At the optB88-vdW level, In substituting for Na (site 1 of 2) in C14 Laves phase Na2Ba (P63/mmc) (1 in 24) (remark: doubtful: it includes the strain energy of another functional's geometry) shows an energy of substitution of -0.65 eV.
According to r²SCAN-L, Pb substituting for Mg in MgWPt2 (P4/mmm) (1 in 8) (remark: doubtful: it includes the strain energy of another functional's geometry) has an energy of substitution of 2.04 eV.
At the DFT (r2SCAN) level, a Ge-on-Ga substitution in rhombohedral Y2Ir3Ga (R-3m) (sublattice concentration 1/4) shows an energy of substitution of 0.03 eV.
At the hybrid DFT (HSE06) level, a Pd-on-Au substitution (site 4 of 4) in triclinic Ca3Au8Si3 (P-1) (sublattice concentration 1/16) (remark: doubtful: it includes the strain energy of another functional's geometry) shows an energy of substitution of -0.97 eV.